formula, system, functional, remark, Arrhenius activation energy of molecular desorption (400 °C) [eV], log10 of the rate constant of molecular desorption in s⁻¹ (250 °C), log10 of the rate constant of molecular desorption in s⁻¹ (400 °C), log10 of the rate constant of molecular desorption in s⁻¹ (550 °C)
bare W(110), "MoCl5 adsorbed on a full inhibitor layer of 1,2,4-triazole (bound by triazole → C2H3N3*; 2.7 per nm²), 1.48 nm² cell", transition-state theory on rev-vdW-DF2//r2SCAN+rVV10, "not checked against measurements; the inhibitors move aside, over an unknown barrier; with estimated vibrations", 2.17, -2.3, 2.4, 5.4